Calculated properties

Q: What does MACE-MPA-0 (machine-learned potential) give for MoW3Si8 in C2/m, #12 (remark: without LO-TO splitting)?
A: The highest zone-center phonon is 402 cm-1.

Q: What does SevenNet-0 (machine-learned potential) give for Ag2SnF6 in P-31m (remark: without LO-TO splitting)?
A: The highest zone-center phonon is 492 cm-1.